Simulation summary

- AlSb (F-43m), -1.5% uniaxial strain along [110]: PBE energy relative to the unstrained structure 1.674 meV per atom, stress along the uniaxial loading direction (positive for tension) -1.173 GPa
- cubic zinc sulphide, biaxially strained by +2.4% in the (001) plane, cell otherwise fixed: LDA energy relative to the unstrained structure 12.10 meV per atom, mean in-plane normal stress in the tension-positive convention 4.096 GPa
- sphalerite zinc(II) selenide, -1% axial strain in the [001] direction: PET-OMat-S (machine-learned potential) energy relative to the unstrained structure 0.336 meV per atom, stress along the uniaxial loading direction (positive for tension) -0.454 GPa
- InB$_{3}$N$_{4}$ (P$\bar{4}$3m), biaxial ε$_{∥}$ = +0.75%, (001) plane: MACE-MPA-0 (machine-learned potential) energy relative to the unstrained structure 1.121 meV per atom, mean in-plane normal stress in the tension-positive convention 2.949 GPa
- titanium diantimonide (I4/mcm), biaxial ε$_{∥}$ = +1%, (001) plane: PET-OMat-S (machine-learned potential) energy relative to the unstrained structure 2.047 meV per atom, mean in-plane normal stress in the tension-positive convention 1.407 GPa
- wurtzite gallium(III) nitride, biaxially strained by -2.25% in the (0001) plane, cell otherwise fixed: Stillinger-Weber (force field) energy relative to the unstrained structure 18.41 meV per atom, mean in-plane normal stress in the tension-positive convention -11.93 GPa
- K2Te (Fm-3m), +2% uniaxial strain along [001]: PET-OMat-S+D3(BJ) (machine-learned potential) energy relative to the unstrained structure 1.106 meV per atom, stress along the uniaxial loading direction (positive for tension) 0.399 GPa
- GaBAs$_{2}$ (P$\bar{4}$m2), biaxial ε$_{∥}$ = -2%, (001) plane: MS2 energy relative to the unstrained structure 9.708 meV per atom, mean in-plane normal stress in the tension-positive convention -4.330 GPa
- marcasite-type ruthenium diarsenide, biaxially strained by -2.25% in the (100) plane, cell otherwise fixed: PET-OMat-S (machine-learned potential) energy relative to the unstrained structure 18.76 meV per atom, mean in-plane normal stress in the tension-positive convention -8.174 GPa
- AlInN$_{2}$ (P3m1), biaxial ε$_{∥}$ = -2.4%, (10$\bar{1}$0) plane: PBE energy relative to the unstrained structure 14.76 meV per atom, mean in-plane normal stress in the tension-positive convention -7.506 GPa
- zinc-blende aluminium phosphide (F$\bar{4}$3m), biaxial ε$_{∥}$ = +0.8%, (110) plane: LDA energy relative to the unstrained structure 1.457 meV per atom, mean in-plane normal stress in the tension-positive convention 1.451 GPa
- α-titanium (P6$_{3}$/mmc), biaxial ε$_{∥}$ = -0.8%, (0001) plane: MEAM (force field) energy relative to the unstrained structure 1.381 meV per atom, mean in-plane normal stress in the tension-positive convention -1.597 GPa
- half-Heusler lithium zinc arsenide (F$\bar{4}$3m), biaxially strained by -3% in the (001) plane, cell otherwise fixed: PBEsol energy relative to the unstrained structure 15.31 meV per atom, mean in-plane normal stress in the tension-positive convention -5.033 GPa
- cubic boron arsenide (F$\bar{4}$3m), +2.4% uniaxial deformation along [001], cell otherwise fixed: r2SCAN energy relative to the unstrained structure 6.692 meV per atom, stress along the uniaxial loading direction (positive for tension) 6.799 GPa
- antifluorite beryllium carbide, biaxial ε$_{∥}$ = -1.6%, (001) plane: PET-OMAD-S (machine-learned potential) energy relative to the unstrained structure 6.221 meV per atom, mean in-plane normal stress in the tension-positive convention -9.615 GPa
- zinc-blende indium(III) phosphide (F$\bar{4}$3m), biaxial ε$_{∥}$ = +1%, (111) plane: GFN1-xTB (tight binding) energy relative to the unstrained structure 1.982 meV per atom, mean in-plane normal stress in the tension-positive convention 1.192 GPa